Calculated properties

La$_2$Si$_3$ (Cmcm, No. 63) by DFT (r2SCAN) (remark: the magnetic order is undecided) → net spin moment 0.0 μ_B/atom
CuAl3P2Se2 (P-4m2) by r2SCAN+rVV10 → net spin moment 0.0 μ_B/atom
Pt5Bi2Sb4 (P-3m1) by r2SCAN+D4 → net spin moment 0.0 μ_B/atom
Co$_2$ScSi$_2$ (P4/nmm, No. 129) by DFT (r2SCAN) → net spin moment 0.0 μ_B/atom
Pd$_{15}$MnAsS$_{15}$ (P1, No. 1) by DFT (r2SCAN) (remark: the magnetic order is undecided) → net spin moment 0.1 μ_B/atom
Cs$_{11}$O$_3$Te$_2$ (R-3c, No. 167) by r2SCAN+rVV10 → net spin moment 0.0 μ_B/atom
zinc blende lithium chloride by r2SCAN+rVV10 → net spin moment 0.0 μ_B/atom
CoFe$_2$Ta$_2$TiAs$_3$ (Imm2, No. 44) by DFT (r2SCAN) → net spin moment 0.0 μ_B/atom
Ta$_7$Ba$_4$O$_{15}$ (P4/mmm, No. 123) by DFT (r2SCAN) → net spin moment 0.0 μ_B/atom
Ac2GaN2 (Cmcm) by DFT (r2SCAN) → net spin moment 0.0 μ_B/atom
Ga$_4$Ti$_5$ (P6$_3$/mcm, No. 193) by DFT (r2SCAN) (remark: the magnetic order is undecided) → net spin moment 0.3 μ_B/atom
Th2ZrO6 (C2/c) by DFT (r2SCAN) → net spin moment 0.0 μ_B/atom
Zn$_2$Ir$_2$NiGeSb (P4/nmm, No. 129) by DFT (r2SCAN) → net spin moment 0.0 μ_B/atom
ThAl2Si2 (P-3m1) by DFT (r2SCAN) → net spin moment 0.0 μ_B/atom
V$_7$Sc$_3$C$_8$ (I4/m, No. 87) by DFT (r2SCAN) → net spin moment 0.0 μ_B/atom
Be$_3$Ba$_4$SiO$_6$N$_2$ (C2, No. 5) by r2SCAN+rVV10 → net spin moment 0.0 μ_B/atom